First-principles data

BaCu₄Ga₄ in I4/m by r²SCAN -> Ba 5p PDOS per atom integrated over occupied states 6.0, normalized first moment of the occupied Ba 5p projected density of states about EF -14.19 eV, Cu 3d PDOS per atom integrated over occupied states 9.7, normalized first moment of the occupied Cu 3d projected density of states about EF -3.66 eV, Ga 4s PDOS per atom integrated over occupied states 1.2, normalized first moment of the occupied Ga 4s projected density of states about EF -6.73 eV
NiO₆SnTl₂ in C2 by r2SCAN+U -> mh* along b 1.7 mₑ, effective mass of holes at 2° to the c-axis 3.4 mₑ, valence-band hole effective mass at an angle of 2° to the reciprocal axis a* 40 mₑ
Bi₂CrMgO₆ in P1̄ by r2SCAN+U -> size of the spin moment per chromium atom with spin-orbit interaction included 1.75 μ_B, net spin moment with SOC 1.99 μB per formula unit
CmSiBO5 in P31 by r²SCAN -> atomic volume 11.1 Å³ per atom